First-principles data

Q: What does optB88-vdW//r2SCAN+rVV10 give for the reaction N-H* + Mo(MeCp)(CO)2(NO) → N-Mo(CO)2(NO)* + MeCpH (Mo(MeCp)(CO)2(NO) = dicarbonyl(methylcyclopentadienyl)(nitrosyl)molybdenum) at a full inhibitor layer of acetic acid (bound by AcOH + NH2* → C2H3O2* + NH3; 4.3 per nm²), less one molecule per cell, on amorphous Si3N4 with 4.3 NH2 and 4.3 NH per nm² (1.16 nm² cell) (remark: not checked against measurements; its edge-sharing tetrahedra may be unusually reactive; one patch of a glass that a learned potential made; the slab has a lower form)?
A: The apparent barrier (transition state vs. separated reactants) is 1.27 eV, the activation barrier from the adsorbed state is 2.27 eV, the transition-state destabilization by the inhibitor (positive if raised), inhibited minus uninhibited surface at their respective best sites is 0.82 eV, the energy of the adsorbed products relative to the separated reactants is 0.84 eV and the net reaction energy with reactants and products at infinite separation is 0.90 eV.

Task: estimate the rev-vdW-DF2//r2SCAN+rVV10 result for the reaction O-[C6H15Si]* + HfCl4 → O-HfCl3* + [C6H15Si]Cl at a full inhibitor layer of butyl(dimethylamino)dimethylsilane (bound by SiMe2(nBu)(NMe2) + H* → SiC6H15* + C2H7N; 2.1 per nm²) on amorphous SiO2 surface with an OH density of 4.1 nm⁻² (supercell area of 1.45 nm²) (remark: not checked against measurements; one patch of a glass that a learned potential made; the slab has a lower form).
Answer: apparent barrier (transition state vs. separated reactants) 1.39 eV, activation barrier from the adsorbed state 2.01 eV, energy of the adsorbed products relative to the separated reactants 0.60 eV and net reaction energy with reactants and products at infinite separation 0.82 eV